Computed values

formula	space group	method	result
Cu₂AgNaO₄	P-1	r²SCAN+U	bulk modulus B0 91 GPa
LiMnF3	Pnma	r²SCAN+U	volume 10.1 Å3/atom